Compound, Space group, Functional, Result
Rb2TlNpO6, No. 139, r2SCAN, mean net atomic charge of Rb from Bader analysis 0.87 e; mean net atomic charge of Tl from Bader analysis 1.61 e; mean net atomic charge of Np from Bader analysis 2.92 e; mean net atomic charge of O from Bader analysis -1.04 e
MgRhCu4, F-43m, r2SCAN, mean net atomic charge of Mg from Bader analysis 1.63 e; mean net atomic charge of Rh from Bader analysis -0.72 e; mean net atomic charge of Cu from Bader analysis -0.23 e